With DFT (r2SCAN), we obtain for Mg2OSe (space group I-42d) a cell volume per atom of 17.6 Å^3/atom.

Calculations on trigonal ZrAl<sub>4</sub>C<sub>4</sub> (space group P-3m1) with DFT (r2SCAN) yield a cell volume per atom of 11.8 Å^3/atom.

With DFT (r2SCAN), we obtain for orthorhombic Mg<sub>2</sub>Rh<sub>3</sub>P (space group Cmmm) (NSP calculation) a cell volume per atom of 13.8 Å^3/atom.

With DFT (r2SCAN), we obtain for monoclinic Cd<sub>15</sub>TcO<sub>8</sub>Te<sub>8</sub> (space group C2) a cell volume per atom of 23.4 Å^3/atom.

With r²SCAN+rVV10, we obtain for In2SnTe (space group I-42d) a cell volume per atom of 35.9 Å^3/atom.

With DFT (r2SCAN), we obtain for Mn4GaAl (space group C2/m) (no spin) a cell volume per atom of 11.5 Å^3/atom.

With DFT (r2SCAN), we obtain for Na3OBr (space group Pm-3m) a cell volume per atom of 18.7 Å^3/atom.

Calculations on Y20MnSi11 (space group Amm2) with DFT-LDA yield a cell volume per atom of 23.1 Å^3/atom.